First-principles data

[DFT-r2SCAN] Nb at the bcc Mo Σ19 (116)[11̄0] symmetric tilt boundary, 0.61 nm² per solute atom (remark: not checked against measurements): E(solute at its most stable site on either fracture surface) − E(solute on a substitutional site in bulk Mo) = -0.12 eV